4H-SiC (P63mc), Si antisite on the C site neighboring a Mg-on-Si substitution, 4H polytype, charge +1, spin 1/2, on the hexagonal site of Si and the quasi-cubic site of C, about Cs symmetry, nucleus: C with 4 Si at 1.88 to 1.90 Å, 3.24 Å from the atom with the most spin, mean of 2 alike; PBEsol on HSE06 geometries (remark: this charge is never the stable one); carbon-13 contact hyperfine coupling: 17.5 MHz; b(¹³C) (where A∥ = a + 2b): 6.02 MHz; Voronoi spin population of the atom: 0.059 electrons